{"compound": "Mg16OTe8S7", "space_group": "I-4", "method": "HSEsol", "magnetic moment per atom [μB/atom]": 0.00}